First-principles data

PBEsol on r2SCAN+rVV10 geometries predicts that a free-standing (01-11) film of 6 cation layers cut from hexagonal (P-3m1) La2O3 (indexed on a 3.9 × 3.9 × 6.1 Å cell, 2×1 cell, with 5 H2O taken up on each face per 55 Å² cell) (remark: not checked against measurements) has an energy relative to the bulk hexagonal (P-3m1) phase and free H2O at 0 K of -230.6 meV per cation.